Q: What does optB88-vdW give for the Va_Pt^× defect in PtTiZr2Si4 (Pm) (32-atom cell, chemical potentials of the pure elements) (remark: doubtful: it includes the strain energy of another functional's geometry)?
A: The E_f is 1.39 eV.

Task: estimate the PET-OMat-S (machine-learned potential) result for a neutral Hf-on-V antisite (4-fold site) in HfV6P4 (P-6m2) (33-atom cell, from the pure elements).
Answer: E_f 1.12 eV

Q: What does PET-OMat-S+D3(BJ) (machine-learned potential) give for the Se_Sn^× defect (site 1 of 4) in Sn4ZrS7Se3 (P3m1) (45-atom cell, chemical potentials of the pure elements)?
A: The E_f is 2.22 eV.

Task: estimate the PBEsol result for the Va_Pd^× defect (12-fold site) in SnPd6Sb2 (P-62m) (27-atom cell, chemical potentials of the pure elements).
Answer: E_f 0.96 eV

Task: estimate the mBEEF result for the Zn_i^× defect in Zn5MgS5Te (P3m1) (48-atom cell, chemical potentials of the pure elements) (remark: doubtful: it includes the strain energy of another functional's geometry).
Answer: E_f 2.21 eV

Q: What does r²SCAN+SOC give for a neutral N interstitial in YCu3Al2 (P6/mmm) (36-atom cell, from the pure elements) (remark: doubtful: it includes the strain energy of another functional's geometry)?
A: The E_f is -0.80 eV.

Task: estimate the HSE06 result for a neutral Cs vacancy in CsCdCl2Br (P4/mmm) (40-atom cell, from the pure elements) (remark: doubtful: it includes the strain energy of another functional's geometry).
Answer: E_f 5.90 eV

Task: estimate the PET-OMat-S (machine-learned potential) result for the Ar_i^× defect in LiH3NI (P2_1) (48-atom cell, chemical potentials of the pure elements) (remark: doubtful: it includes the strain energy of another functional's geometry).
Answer: E_f 1.15 eV